DFT results

Q: What does DFT (r2SCAN) give for an In atom (bonded to 4 O; to 5 O without the defect; 2.53 Å from the defect) at an O vacancy (charge +2; the missing O was bonded to 2 In and 2 Zn; nearest metals Zn at 1.6 Å, Zn at 1.9 Å, In at 2.5 Å, In at 2.6 Å and Ga at 3.0 Å) in a-InGaZnO₄ cooled at a rate of 270 × 10¹² K/s (remark: not checked against measurements; a learned potential made the glass; includes a lasting rearrangement of the glass; without the cell's charged background, about 0.2 eV higher per unit of positive charge; with the core hole its sign may differ)?
A: The In 1s binding energy shift in the initial-state approximation, relative to the In mean in the pristine film is 0.22 eV and the initial-state In 1s core-level binding energy shift relative to the same atom in the defect-free structure is 0.07 eV.